Computed values

Sr₂CoZnO₂Se₂ (Cm, No. 8), F(O) (next to 1 Zn), substituted fraction x = 1/8 by HSE06 (remark: doubtful: it includes the strain energy of another functional's geometry) -> substitutional energy 0.04 eV
Ga2Al6N7P (P3m1), neutral N vacancy (site 6 of 7), 48-atom cell by HSE06 -> electronic DOS in a window of about ±0.4 eV centered on the Fermi energy 0.081 states/eV per atom